DFT results

Compound & Symmetry & Theory & Real part ε$_{1}$ of the complex permittivity for 633 nm light & Imaginary part of the dielectric function at 633 nm \\
\hline
As1 Pd1 & #62 & DFT (r2SCAN) & -11 & 17 \\